Simulation summary

rev-vdW-DF2 run on N2H4 on chd-precovered Ru(0001) (1.3 chd/nm²), 1.59 nm² cell, chd: 1,3-cyclohexadiene (remark: the search may have missed a lower arrangement of the layer) finished: net Bader charge of the adsorbate = 0.13 e, work function shift upon adsorption = -0.59 eV, highest harmonic wavenumber of the adsorbate = 3342 cm^-1